DFT results

r²SCAN predicts that SrSc4Cu5 (space group P4/mmm) has a width of hyperbolic range of 0.00 eV and a mean interband ε2 from 800 to 2500 nm of 27.
r²SCAN gives SmAuPb (space group P63/mmc) a width of hyperbolic range of 0.01 eV and a mean interband ε2 from 800 to 2500 nm of 41.